DFT results

Compound, Space group, Functional, Remark, Result
PdInSb4, P4/mmm, SevenNet-l3i5 (machine-learned potential), doubtful: it relaxed to a cell whose proportions differ from the given one's by over 8%, atomic volume 30.5 Å³ per atom
Rh2CoAl3, P4/mmm, MACE-MPA-0 (machine-learned potential), -, formation energy -0.93 eV/atom